InAlPAs in P2221 by r2SCAN → shear modulus (Hill average) 38.97 GPa, Young's modulus (Hill average) 99.22 GPa, Poisson's ratio (Hill average) 0.273, Vickers hardness (empirical estimate) 5.884 GPa, longitudinal speed of sound in a polycrystal 5.415 km/s
Cs2NaCdF6 in Fm-3m, (001) in-plane biaxial strain of +3.6% by PBEsol → volume 18.5 Å³/atom
HfV2N in P4/nmm, on the lattice of HfTa2N by MS1 (remark: doubtful: the cell isn't fully relaxed) → net magnetic moment 0.25 μB/atom
cubic magnesium germanide by HSE06 → calculated smallest direct gap 1.694 eV; vs measured: smallest direct gap = 1.64 eV
HfAgSn in P63mc by r2SCAN (remark: doubtful) → Drude plasma energy (along c) 4.701 eV
CaCuMnGe2 in I-4m2 by HSE06 → net magnetic moment 0.83 μB/atom
wurtzite magnesium telluride, (0001) in-plane biaxial strain of -1.5% by HSE06 (remark: without LO-TO splitting) → highest zone-center phonon frequency 272 cm-1
pyrite-type GeN2 by LDA → lowest optical phonon at the zone centre (negative if imaginary) 225.5 cm⁻¹
chalcopyrite cadmium silicon arsenide in I-42d, under +4.5% shear between [110] and [001] by HSE06 → mean distance to the nearest neighbour 2.427 Å, shortest distance from Cd to its first shell of neighbours 2.643 Å, longest distance from Cd to its first shell of neighbours 2.660 Å
CdZn3W4O16 in P2, (100) in-plane biaxial strain of +2% by SG4 → mean electronic relative permittivity 5.096, long-wavelength refractive index (mean over directions) 2.257
niobium gallium carbide (Nb2GaC) in R3m by PET-OMat-S (machine-learned potential) → formation energy -0.54 eV/atom
Rb2CdF4 in I4/mmm, (001) in-plane biaxial strain of +0.8% by r2SCAN+D3(BJ)-ATM → lowest optical phonon at the zone centre (negative if imaginary) 57.23 cm⁻¹, mean electronic relative permittivity 2.155, long-wavelength refractive index (mean over directions) 1.468, birefringence (extraordinary less ordinary index) -0.001
Cs2SrH4 in I4/mmm by HSE06 → calculated band gap 3.85 eV
rhombohedral LaCuO3, uniaxial strain ε = +1.2% along [11-20] by r2SCAN (remark: without LO-TO splitting) → highest zone-center phonon frequency 588 cm-1
ScBiO2I2 in P4mm by SevenNet-l3i5+D3(BJ) (machine-learned potential) → bulk modulus 36 GPa
MgAgNiAl in F-43m by PET-OMat-S (machine-learned potential) → formation energy -0.25 eV/atom